According to r2SCAN, Sc2Pt on O-terminated diamond(111) has an interface energy of -6.51 J/m².
According to r2SCAN+rVV10, Fm-3m BaSe(100) on Fddd BaAu2P4(001) has a shortest distance across of 2.40 Å.
According to r2SCAN+rVV10, Pt(111) on LaAlO3(10−14) (rhombohedral perovskite structure) (remark: this method failed a lab check: a work of adhesion's change between two substrates) has a work of separation of 1.36 J/m², a work of adhesion (at most twice the metal's surface energy) of 1.36 J/m² and a contact angle of 111 degrees.
According to r2SCAN, the VNi2/CdS (10-10) interface has an interface energy of 0.89 J/m².